Simulation summary

Crystal  Space group  System  Theory  Remark  Result
orthorhombic Mg2SiO4 (magnesium orthosilicate)  Cmc2_1  Nb atom occupying a Si lattice site (Nb_Si), 1-in-6 replacement  r2SCAN  -  net spin magnetisation per cell 1 μ_B; highest spin magnetic moment among all atomic sites 0.461 μ_B
scheelite-type CaMoO4  I41/a  As substituting for O, 1 in 16  r2SCAN+rVV10  -  net spin magnetisation per cell 1 μ_B; highest spin magnetic moment among all atomic sites 0.346 μ_B
HgZn3S3Te  Cm  Li substituting for Hg, 1 in 4  r2SCAN  doubtful  net spin magnetisation per cell 0.333 μ_B; highest spin magnetic moment among all atomic sites 0.101 μ_B
rhombohedral GeAs2Te4  R-3m  vanadium atom occupying a Te lattice site (3-fold site), 1-in-16 replacement  LAK  doubtful: the moment doesn't fit the electron count, so bands are partly filled on this k-mesh  net spin magnetisation per cell 2.726 μ_B; highest spin magnetic moment among all atomic sites 2.359 μ_B
orthorhombic In6P5As  Pmm2  neutral missing P atom (v_P) (site 1 of 3), 24-atom simulation cell  SOGGA  doubtful  net spin magnetisation per cell 0.210 μ_B; highest spin magnetic moment among all atomic sites 0.019 μ_B
K3TaSe2Po2  Fmm2  W substituting for Ta, 1 in 4  r2SCAN+rVV10  -  net spin magnetisation per cell 1 μ_B; highest spin magnetic moment among all atomic sites 0.606 μ_B
monoclinic ZnWO4 (zinc tungstate)  P2/c  Ir atom occupying a Zn lattice site (Ir_Zn), 1-in-4 replacement  LDA  doubtful  net spin magnetisation per cell 0.000 μ_B; highest spin magnetic moment among all atomic sites 0.000 μ_B
double perovskite Sr2AlTaO6  Fm-3m  V substituting for Al, 1 in 4  TM  -  net spin magnetisation per cell 1.999 μ_B; highest spin magnetic moment among all atomic sites 1.602 μ_B
thortveitite (scandium disilicate)  -  Zn atom occupying a Si lattice site (Zn_Si), 1-in-8 replacement  LDA+U  -  net spin magnetisation per cell 2 μ_B; highest spin magnetic moment among all atomic sites 0.533 μ_B
triclinic UBa2Na2O2S4  P-1  Cl atom occupying an O lattice site (Cl_O), 1-in-6 replacement  r2SCAN  -  net spin magnetisation per cell 0.999 μ_B; highest spin magnetic moment among all atomic sites 1.199 μ_B
reidite (ZrSiO4)  I41/a  Li substituting for Si, 1 in 4  r2SCAN  -  net spin magnetisation per cell 3 μ_B; highest spin magnetic moment among all atomic sites 0.606 μ_B
PdSe6Cl2  P21/c  Te substituting for Cl, 12.5% Te  r2SCAN+D3(BJ)  -  net spin magnetisation per cell 1 μ_B; highest spin magnetic moment among all atomic sites 0.304 μ_B
orthorhombic ordered In0.5Al0.5S  Pnma  neutral missing Al atom (v_Al), 32-atom simulation cell  r2SCAN+rVV10  -  net spin magnetisation per cell 1 μ_B; highest spin magnetic moment among all atomic sites 0.116 μ_B
monoclinic Zn2HgMg2S5  Cm  neutral missing Mg atom (v_Mg) (site 1 of 2), 30-atom simulation cell  N12  doubtful: the moment doesn't fit the electron count, so bands are partly filled on this k-mesh  net spin magnetisation per cell 1.001 μ_B; highest spin magnetic moment among all atomic sites 0.204 μ_B
trigonal Cd3Mg3S4Te2  P3m1  Sb atom occupying a Te lattice site (Sb_Te) (next to 3 Cd and 1 Mg), 1-in-8 replacement  PBEsol  doubtful: the moment doesn't fit the electron count, so bands are partly filled on this k-mesh  net spin magnetisation per cell 0.677 μ_B; highest spin magnetic moment among all atomic sites 0.177 μ_B
MgSb2F8  -  neutral missing F atom (v_F) (site 1 of 3) in a sheet, 33-atom simulation cell  PBEsol  -  net spin magnetisation per cell 1 μ_B; highest spin magnetic moment among all atomic sites 0.170 μ_B
beta-molybdenum disilicide  -  Fe atom occupying a Mo lattice site (Fe_Mo), 1-in-9 replacement  LDA+U  -  net spin magnetisation per cell 2.031 μ_B; highest spin magnetic moment among all atomic sites 2.405 μ_B
antifluorite magnesium germanide  Fm-3m  Nb atom occupying a Mg lattice site (Nb_Mg), 1-in-32 replacement  PBEsol  doubtful: the moment doesn't fit the electron count, so bands are partly filled on this k-mesh  net spin magnetisation per cell 1.296 μ_B; highest spin magnetic moment among all atomic sites 0.538 μ_B
tetragonal TiZr4Hf2Sc  P4/mmm  vanadium atom occupying a Ti lattice site, 1-in-4 replacement  PBEsol  doubtful  net spin magnetisation per cell 0.739 μ_B
monoclinic CoCu2SiO5  C2/m  Cr atom occupying a Co lattice site (Cr_Co), 1-in-4 replacement  LDA+U  -  net spin magnetisation per cell 19 μ_B; highest spin magnetic moment among all atomic sites 2.948 μ_B
In2Ga3Al2P7  R3m  Ge substituting for Al (site 1 of 2), 16.7% Ge  r2SCAN  doubtful  net spin magnetisation per cell 0.250 μ_B; highest spin magnetic moment among all atomic sites 0.039 μ_B
trigonal Pb2BaS3  P-3m1  neutral antisite Pb on the S sublattice (Pb_S) (next to 6 Pb), 24-atom simulation cell  PBEsol+SOC  -  net spin magnetisation per cell 0.039 μ_B; highest spin magnetic moment among all atomic sites 0.001 μ_B
cubic Ba2HoNbO6 (barium holmium niobate)  Fm-3m  Rb atom occupying a Ba lattice site (Rb_Ba), 1-in-8 replacement  PBEsol  -  net spin magnetisation per cell 17 μ_B; highest spin magnetic moment among all atomic sites 3.960 μ_B
trigonal Ga6P2AsSb3  P3m1  neutral missing Ga atom (v_Ga) (next to 3 As and 1 Sb), 36-atom simulation cell  LDA  doubtful  net spin magnetisation per cell 0.406 μ_B; highest spin magnetic moment among all atomic sites 0.069 μ_B
GeSi3  Pmm2  neutral Si vacancy (next to 2 Ge and 2 Si), 32-atom cell  PBEsol  doubtful  net spin magnetisation per cell 0.480 μ_B; highest spin magnetic moment among all atomic sites 0.070 μ_B
orthorhombic MoZn3N4  Pmn2_1  Si atom occupying a N lattice site (Si_N) (site 2 of 3), 1-in-16 replacement  LDA+U  -  net spin magnetisation per cell 0.997 μ_B; highest spin magnetic moment among all atomic sites 0.162 μ_B
scheelite-type strontium molybdate  -  Ni atom occupying a Mo lattice site (Ni_Mo), 1-in-4 replacement  PBEsol  -  net spin magnetisation per cell 4 μ_B; highest spin magnetic moment among all atomic sites 1.470 μ_B
tetragonal AlKSiO4  I-4  neutral Si self-interstitial (Si_i), 28-atom simulation cell  TASK  -  net spin magnetisation per cell 2 μ_B; highest spin magnetic moment among all atomic sites 0.622 μ_B
rhombohedral ZnB2CrO6  R-3  neutral O self-interstitial (O_i), 40-atom simulation cell  r2SCAN  -  net spin magnetisation per cell 8 μ_B; highest spin magnetic moment among all atomic sites 1.903 μ_B
ilmenite CdSnO3  R-3  Er substituting for Sn, 1 in 8  r2SCAN  -  net spin magnetisation per cell 4 μ_B; highest spin magnetic moment among all atomic sites 3.268 μ_B
t-zirconia  -  Gd atom occupying a Zr lattice site (Gd_Zr), 1-in-8 replacement  PBEsol+SOC  -  net spin magnetisation per cell 5.959 μ_B; highest spin magnetic moment among all atomic sites 6.612 μ_B; magnitude of the largest atomic orbital magnetic moment 0.027 μ_B
monoclinic ZnMgSSe  Pm  I atom occupying a Se lattice site (I_Se) (site 4 of 4), 1-in-8 replacement  r2SCAN  -  net spin magnetisation per cell 0.937 μ_B; highest spin magnetic moment among all atomic sites 0.159 μ_B